DFT results

[r2SCAN+U] AgFe2Mo3O12 in P-1: ΔEf = -1.73 eV atom⁻¹
[r2SCAN+U] LiMnVO₄ in P4₁22, #91: density ρ = 4.00 g/cc, energy above the convex hull of competing phases = 13 meV per atom
[r²SCAN] AgZnGaS₃ in Cm, #8: lattice thermal conductivity κa at 300 K from r2SCAN BTE calculations = 2.72 W m-1 K-1, lattice thermal conductivity along the b axis at 300 K (BTE, r2SCAN) = 3.73 W m-1 K-1, κph ∥ c (300 K, BTE, r2SCAN) = 2.77 W m-1 K-1, phonon mean free path at 50% cumulative lattice thermal conductivity at 300 K (BTE, r2SCAN) = 94.4 nm, isotope-pure κph at T = 300 K, averaged over directions (BTE, r2SCAN) = 3.18 W m-1 K-1, four-phonon scattering fraction for heat-carrying modes at 300 K from the Boltzmann transport equation with r2SCAN = 27.0 %
[r²SCAN] CuTiVS₄ in Pmma, #51: TD-DFT optical penetration depth δp at λ = 30.4 nm = 32.8 nm, TD-DFT optical penetration depth δp at λ = 58.4 nm = 11.4 nm, reflectivity at 30.4 nm (TDDFT) = 0.15 %, reflectivity at 58.4 nm (TDDFT) = 17.7 %